Calculated properties

When triethylaluminium adsorbed on a full inhibitor layer of aniline (bound by aniline → C6H6N* + ½ H2; 2.6 per nm²), less one molecule per cell, on clean Mo(110) (in-plane cell area 1.54 nm², pressure of the gas 10 Pa) is calculated with transition-state theory on r²SCAN+rVV10 (remark: not checked against measurements; with estimated vibrations), the log₁₀ of the equilibrium fractional surface coverage of the undissociated molecule at 250 °C, reactions excluded is 0.0.

When HfCl4 adsorbed on a full inhibitor layer of trimethoxy(phenyl)silane (bound by SiPh(OMe)3 + H* → SiC8H11O2* + CH4O; 2.1 per nm²), less one molecule per cell, on a-SiO2 (4.1 OH/nm²) (in-plane cell area 1.45 nm², pressure of the gas 10 Pa) is calculated with transition-state theory on ωB97M-V//r²SCAN+rVV10 (remark: not checked against measurements; one patch of a glass that a learned potential made; the reference layer relaxed to a lower form; the slab has a lower form; with estimated vibrations), the log₁₀ of the equilibrium fractional surface coverage of the undissociated molecule at 250 °C, reactions excluded is -0.1.